## C2N2NbTaW2 (space group Pmm2), +4.5% (001) biaxial strain
PBEsol results
N(E) within ~0.2 eV of E_F: 0.090 states/eV per atom
ΔE vs. the undeformed cell: 101.5 meV per atom
mean in-plane stress σ_∥ (positive = tensile): 32.21 GPa

## HZO (HfZrO4) (space group P-4m2), uniaxial [110] strain of +2%
HSE06@PBE results
calculated VBM–CBM gap: 6.08 eV

## Hf2GeO6 (space group Immm)
mBJ results
remark: doubtful
harmonic average of the effective mass of holes over crystal directions: 1.174 m0

## yttrium orthoaluminate (YAlO3) (space group R32), uniaxial [1-100] strain of +1.2%
r²SCAN results
remark: doubtful
harmonic average of the effective mass of holes over crystal directions: 1.703 m0

## ReO3-type aluminum fluoride
PBE+D3(BJ) results
remark: without LO-TO splitting
maximum zone-center phonon frequency (no LO-TO splitting): 645 cm⁻¹

## Ge6Pb5Sn (space group P-4m2)
PET-OMAD-S (machine-learned potential) results
mean atomic volume: 31.1 Å³/atom

## AlSn (space group P3m1)
r²SCAN results
ρ: 5.415 g/cc
mean NN distance: 2.901 Å
cell parameter a: 3.211 Å
lattice parameter c: 10.01 Å
mean distance between the aluminum site and the 12 closest atoms: 3.056 Å

## TiCo6Ge4Si2 (space group P-6m2)
PET-OMat-S (machine-learned potential) results
polycrystalline shear modulus in the Voigt-Reuss-Hill approximation: 105.4 GPa
Hill-averaged Young's modulus: 264.4 GPa
elastic stiffness constant C11: 299.0 GPa
elastic stiffness constant C12: 94.14 GPa
elastic stiffness constant C13: 104.0 GPa
elastic stiffness constant C33: 435.2 GPa